Calculated properties

harmonic transition-state theory on r2SCAN+rVV10//rev-vdW-DF2 predicts that AlH(N(CH3)3)* dissociation to Al(N(CH3)3)* and H* on the Pt(111) surface (remark: the same calculation in rev-vdW-DF2 missed its lab check on barriers; a pose with a barely broken bond is lower; the saddle is mainly another motion than the bond's breaking) has a decadic logarithm of the forward rate coefficient in s⁻¹ at 200 °C of 12.6, a decadic logarithm of the forward rate coefficient in s⁻¹ at 300 °C of 12.6 and a decadic logarithm of the forward rate coefficient in s⁻¹ at 400 °C of 12.6. PBEsol ΔSCF on r2SCAN+rVV10 geometries predicts that an O atom (bonded to S; one of 2 alike) of gaseous sulfuryl chloride (SO2Cl2) (isolated molecule) has an E_B(O 1s) (E_vac = 0, calibrated to one experimental line) of 539.55 eV and a shift in O 1s core ionisation energy relative to oxygen attached to 2 H in H2O gas of -0.35 eV. PBE0-D3(BJ)//ωB97X-D3(BJ) gives the gas-phase dissociative ionization e⁻ + styrene → Ph⁺ + C2H3 + 2 e⁻ a thermodynamic threshold energy at 0 K of 13.10 eV. RPBE//rev-vdW-DF2 predicts that MoBr2(ads) → MoBr(ads) + Br(ads) on MoSi2(112) (tetragonal, Si termination, O precoverage 12.1 nm⁻²) (1.24 nm² cell) (remark: the layer has a lower arrangement that the search missed; the saddle has no imaginary mode on a rigid slab; the surface itself rearranges; may include a further rebuilding of the surface) has a TS energy shift, covered minus clean surface, gas-referenced of 2.82 eV.